CaCo2Si2N (I4/mmm); HSE (remark: doubtful: it includes the strain energy of another functional's geometry); E_f -0.55 eV/atom
Mo3S3SeTe2 (Cm, #8); vdW-DF3-opt1 (remark: doubtful: it includes the strain energy of another functional's geometry); E_f -0.70 eV/atom